Simulation summary

| compound | system | method | remark | s-like net spin within the atom's PAW radius [electrons] | p-projected spin density integrated over the atomic PAW sphere [electrons] |
|---|---|---|---|---|---|
| low-density amorphous InGaZnO4 (5.24 g/cm³) | O atom (neighbours Zn at 1.90 Å (which has 4 O), In at 2.06 Å (5 O), In at 2.11 Å (4 O); 2.69 Å from the defect) at an O vacancy holding one H (charge 0; as H on metal; the missing O was bonded to 1 In, 1 Ga and 1 Zn; nearest metals Ga at 1.7 Å, Zn at 1.9 Å, Zn at 2.9 Å, In at 3.1 Å and In at 3.6 Å) | LAK on r2SCAN geometries | a learned potential made the glass; it may ionize in a larger cell | 0.010 | 0.051 |